GLLB-SC run on 2H-WS2 in P63/mmc finished: mean electron mass = 0.56 electron masses
DFT (r2SCAN) run on Cu₂CdGeSe₃S in No. 8 finished: mean electron mass = 0.06 electron masses
GFN1-xTB (tight binding) run on SiGeC2 in Pmn21 finished: mean electron mass = 0.39 electron masses
LDA (VWN) run on Bi₄Te₄SeS in No. 10 (remark: doubtful: the gap is so narrow that the bands may be inverted) finished: mean electron mass = 0.07 electron masses